Ge₁₁SiC₄ (Pm); DFT-r2SCAN; a-axis lattice constant 8.473 Å; b-axis length 3.574 Å; c 8.750 Å